Simulation summary

Task: estimate the DFT (r2SCAN) result for cubic perovskite CaNbO3.
Answer: energy of formation -2.97 eV/atom

Q: What does r2SCAN+rVV10 give for monoclinic TlBiP2S6 (#4)?
A: The energy to give off solid S is 0.58 eV per S atom and the mass that the first step gives off as S is 8.4 %.

Task: estimate the DFT (r2SCAN) result for monoclinic Y5Ru2O12 (yttrium ruthenium oxide) (#12).
Answer: shear modulus 74 GPa and Young's modulus 195 GPa

Task: estimate the DFT (r2SCAN) result for rhombohedral Pd3S8 (palladium sulfide) (#148).
Answer: energy of formation -0.23 eV/atom